Crystal & Symmetry & Case & Method & Remark & Result \\
\hline
Cs2V2I3Br3 & P-6m2 & 1 + 1 superlattice & RPBE & - & largest local spin magnetic moment μ$_{spin}$ 2.950 Bohr magnetons \\
In6N2P2SbAs & P3m1 & 1 + 1 superlattice & r2SCAN & doubtful: it includes the strain energy of another functional's geometry & E$_{form}$ 0.0 eV/atom \\